First-principles data

| Crystal | Symmetry | Method | Density of states within about 0.2 eV of the Fermi level [states/eV per atom] |
|---|---|---|---|
| Ni4AuAl3 | P4/mmm | OFR2 | 0.472 |